First-principles data

hybrid DFT (HSE06) run on AgAlGeS4 (I-4), under uniaxial strain of +1% in the [001] direction finished: computed band gap = 3.26 eV
DFT (PBEsol) run on FeH6Mg2 (Fm-3m) finished: ΔH_f = -0.39 eV atom⁻¹ [measured: formation enthalpy = -247.2 kJ/mol]
MACE-MPA-0 (machine-learned potential) run on Ge5Se7Sn2 (R-3m) finished: lowest optical phonon frequency at Γ (imaginary shown as negative) = -44.45 cm^-1
DFT (r2SCAN) run on GdGePd (P-62m) finished: second-order elastic constant C13 = 84.94 GPa, second-order elastic constant C33 = 162.9 GPa, second-order elastic constant C44 = 54.94 GPa, maximum local spin moment = 7.100 μB, ν_H = 0.306, longitudinal wave velocity of the polycrystalline aggregate = 4.273 km/s